Calculated properties

Compound, Space group, Theory, Elastic constant C44 [GPa], Poisson's ratio (Hill average)
CoPd2Ni5, R3m, MACE-MPA-0 (machine-learned potential), 81.89, 0.307